Compound; Space group; System; Theory; Result
Rh1 Sc2; I4/mmm; -; DFT (r2SCAN); average volume per atom 19 Å^3/atom
TiMo4Re2Se8; P-1; double counting: fixed, bands: r2scan, kelvin: 600; r²SCAN+DMFT at 600 K with a fixed double counting; DMFT magnetic-ion character of the band-edge states (lesser of the two edge values, 0 if there is no gap or a broad band defines it) 30 %
Bi2Mg8Te5; P3m1; -; r²SCAN+rVV10; bulk modulus 37 GPa
Mn1 Pd1 Pt2; P4/mmm; -; DFT (r2SCAN); formation enthalpy -0.5 eV/atom
magnesium sulfide; P-43m; -; DD-RSH-CAM; calculated difference between the lowest direct and fundamental band gaps (E_dir − Eg) in DD-RSH-CAM 0.00 eV
Ag1 Cu2 Se2; P21/c; -; r²SCAN+rVV10; formation enthalpy -0.1 eV/atom
Fe1 Y1; I41/amd; -; DFT (r2SCAN); average volume per atom 22 Å^3/atom
CuTaF8; P21212; -; r²SCAN+rVV10; net magnetic moment μ 0.0 μB/atom